Simulation summary

We ran SevenNet-l3i5 (machine-learned potential) on HfTi3S8 [Cm] and found that its volume per atom is 20.7 Å³/atom. When HfVN2 [P4/mmm] is calculated with DFT-PBE (remark: not the ground state), the volume per atom is 10.6 Å³/atom. When SrCd4La [F-43m] is calculated with DFT-PBEsol, the volume per atom is 25.6 Å³/atom. When Ga2Al3P2As3 [Cm] ((001) in-plane biaxial strain of +3.6%) is calculated with GFN1-xTB (tight binding), the volume per atom is 22.9 Å³/atom.